DFT results

Q: What does BLYP give for TaRhNiZn (I$\bar{4}$m2) (constrained to the TaRhPtZn lattice)?
A: The magnetic moment is 0.0 Bohr magnetons per atom.

Q: What does PBEsol give for Co2Al2Cu (R3m)?
A: The magnetic moment is 0.3 Bohr magnetons per atom.

Task: estimate the HSE06 result for ferric arsenate (FeAsO$_{4}$) (C2).
Answer: magnetic moment 0.0 Bohr magnetons per atom

Task: estimate the r2SCAN+SOC result for Rb$_{3}$ErV$_{2}$O$_{8}$ (P$\bar{3}$m1) (constrained to the K$_{3}$ErV$_{2}$O$_{8}$ lattice).
Answer: magnetic moment 0.2 Bohr magnetons per atom

Q: What does vdW-DF2 give for PuCoC$_{2}$ (Amm2)?
A: The magnetic moment is 1.2 Bohr magnetons per atom.

Q: What does LDA give for titanium nitride (TiN) (P$\bar{6}$m2)?
A: The magnetic moment is 0.1 Bohr magnetons per atom.

Q: What does AM05 give for Rb$_{2}$CoF$_{4}$ (I4/mmm) (spin-polarized, FM)?
A: The magnetic moment is 0.4 Bohr magnetons per atom.

Q: What does LDA give for Sr$_{2}$HfNiO$_{6}$ (P4/mmm) ((110) plane strained biaxially by -2.25%, remaining dimensions unchanged)?
A: The magnetic moment is 0.0 Bohr magnetons per atom.

Q: What does PBEsol give for CsKUBr6 (F-43m) (+1.5% biaxial strain in the (111) plane)?
A: The magnetic moment is 0.2 Bohr magnetons per atom.

Q: What does TM give for ordered MnIn$_{0.5}$Ga$_{0.5}$ (P4/mmm)?
A: The magnetic moment is 1.4 Bohr magnetons per atom.

Task: estimate the PBEsol result for Fe$_{6}$GaTl (P4/mmm) ((001) biaxial strain, ε = -0.75%).
Answer: magnetic moment 1.7 Bohr magnetons per atom

Q: What does HSE12s give for FeNi4Cu2 (C2/m) (remark: doubtful: it relaxed to a cell whose proportions differ from the given one's by over 8%)?
A: The magnetic moment is 1.0 Bohr magnetons per atom.

Task: estimate the r2SCAN result for ScMn2Ga5 (I4/mmm) (spins alternating (110) planes).
Answer: magnetic moment 0.0 Bohr magnetons per atom

Q: What does r2SCAN give for Cu$_{2}$NiSnO$_{4}$ (P2/m) (collinear uudd ordering)?
A: The magnetic moment is 0.0 Bohr magnetons per atom.

Q: What does vdW-DF-C09 give for Cu$_{2}$RhCo$_{4}$Ni (P4/mmm)?
A: The magnetic moment is 1.0 Bohr magnetons per atom.

Task: estimate the r2SCAN result for RuPt$_{2}$AgCu$_{4}$ (R$\bar{3}$m) ((11$\bar{2}$0) plane strained biaxially by +1.5%, remaining dimensions unchanged).
Answer: magnetic moment 0.3 Bohr magnetons per atom

Task: estimate the LDA result for NaReF$_{6}$ (Fm$\bar{3}$m).
Answer: magnetic moment 0.2 Bohr magnetons per atom

Q: What does PBEsol give for hexagonal MnFeGe (uniaxially strained by +1% along [1$\bar{1}$00])?
A: The magnetic moment is 0.9 Bohr magnetons per atom.

Q: What does HSE06 give for orthorhombic PVO$_{4}$ (Cmcm) (collinear uudd ordering)?
A: The magnetic moment is 0.0 Bohr magnetons per atom.

Task: estimate the LDA result for InAg2Ce Heusler compound.
Answer: magnetic moment 0.1 Bohr magnetons per atom

Q: What does HSE06 give for PdPtFeTe$_{6}$ (P312)?
A: The magnetic moment is 0.0 Bohr magnetons per atom.

Task: estimate the PBEsol result for Cu3MnO4 (Cmmm).
Answer: magnetic moment 0.1 Bohr magnetons per atom

Task: estimate the r2SCAN result for TiMnIrNi (P42/mmc) (on the lattice of TiMnIrRu).
Answer: magnetic moment 1.0 Bohr magnetons per atom

Q: What does SCAN give for KVSe$_{2}$O$_{8}$ (C2/m)?
A: The magnetic moment is 0.2 Bohr magnetons per atom.

Task: estimate the PBEsol result for Hf$_{2}$FeCoNi$_{2}$GaAl (Pmm2) (constrained to the Ti$_{2}$FeCoNi$_{2}$GaAl lattice).
Answer: magnetic moment 0.0 Bohr magnetons per atom

Task: estimate the OFR2 result for CrNb$_{2}$AlC$_{3}$ (R3m) (constrained to the TiNb$_{2}$AlC$_{3}$ lattice).
Answer: magnetic moment 0.1 Bohr magnetons per atom

Task: estimate the PBEsol result for Nb$_{2}$MnFeIr$_{2}$Al$_{2}$ (P$\bar{4}$m2) ((001) plane strained biaxially by +1.5%, remaining dimensions unchanged).
Answer: magnetic moment 0.1 Bohr magnetons per atom

Q: What does LDA give for Sc3TiO (Pm-3m) (on the lattice of Sc3SnO)?
A: The magnetic moment is 0.0 Bohr magnetons per atom.

Task: estimate the HSE06 result for Mn2AlB2 MAB phase (Cmmm) (+2.4% biaxial strain in the (100) plane, other dimensions held) (remark: doubtful: the cells may be in different spin or electronic states, so their differences needn't come from the stated change).
Answer: magnetic moment 1.1 Bohr magnetons per atom

Task: estimate the AM05 result for FeRu$_{4}$In$_{5}$ (P4/mmm) (under 7.5 GPa pressure).
Answer: magnetic moment 0.2 Bohr magnetons per atom

Q: What does HSE06 give for MnTe2 (P-3m1)?
A: The magnetic moment is 1.0 Bohr magnetons per atom.

Q: What does PBEsol+SOC give for VPd$_{6}$In (P4/mmm) (under 10 GPa pressure)?
A: The magnetic moment is 0.0 Bohr magnetons per atom.